B1WC run on Ba3Zr2PbO9 in P-3m1, -1.5% biaxial strain in the (0001) plane finished: theoretical min. direct gap = 4.757 eV